DFT results

Task: estimate the r²SCAN result for the point defect Al(Cu) in a sheet of Cu2CrSe4 (1 out of 8).
Answer: ionization energy 5.42 eV

Q: What does PBEsol give for In3Ga2P5 [No. 5]?
A: The computed smallest direct gap is 0.973 eV.

Task: estimate the PBEsol result for the point defect Ru(Pd) in PdAl2 [No. 225] (1 out of 16).
Answer: density of states within about 0.4 eV of the Fermi level 0.376 states/eV per atom

Q: What does HSEsol give for the point defect Be(Co) in Co2ZrSi2 [No. 139] (1 out of 10)?
A: The density of states within about 0.4 eV of the Fermi level is 0.310 states/eV per atom.

Task: estimate the MACE-MPA-0 (machine-learned potential) result for Sr4IrRuO8 [No. 65].
Answer: formation energy -2.15 eV per atom

Q: What does r²SCAN give for the (110) surface of Pd5Ni [P4/mmm] (5.8 Å film)?
A: The surface energy is 1.80 J/m².

Task: estimate the PET-OMat-S (machine-learned potential) result for IrCo2NiGa4 (11-20) [No. 166] (d_slab = 8.2 Å).
Answer: surface energy 1.11 J/m²

Q: What does MACE-MPA-0 (machine-learned potential) give for a neutral Ni vacancy (next to 5 Ni and 7 Pt) in Pt7Ni5 [P2/m] (24-atom cell, Pt-rich)?
A: The formation energy is 1.19 eV.

Q: What does PBEsol give for the point defect V(Sc)^{×} (next to 4 Hf and 8 Zr) in Sc2HfZr4Ti [No. 123] (periodic cell with 32 atoms)?
A: The density of states within about 0.4 eV of the Fermi level is 1.435 states/eV per atom.

Task: estimate the HISS+SOC result for the (100) surface of BaSrSi [Pnma] (16.8 Å film).
Answer: computed band gap 0.53 eV

Task: estimate the BLYP result for PtPdAgB (11-20) [No. 160] (d_slab = 4.6 Å).
Answer: work function 4.22 eV

Q: What does PET-OMat-S (machine-learned potential) give for Cd2SSe (110) [No. 141] (d_slab = 5.9 Å)?
A: The surface energy is 0.58 J/m².

Task: estimate the PBEsol result for Zn3S2Te (010) [No. 44] (d_slab = 11.9 Å).
Answer: ionization energy 5.09 eV

Q: What does r²SCAN give for Fe6PdNi5 [Cmmm] (remark: without LO-TO splitting)?
A: The highest zone-center phonon is 295 cm⁻¹.

Q: What does LDA give for the (10-10) surface of ReB2-type RuB2 [P63/mmc] (7.5 Å film)?
A: The work function is 5.26 eV.

Q: What does r²SCAN give for a (11-20) film of Y2AsSb (about 8 Å thick (on the ordered crystal's own axes), with La for the outermost Y)?
A: The density of states within about 0.2 eV of the Fermi level is 0.131 states/eV per atom.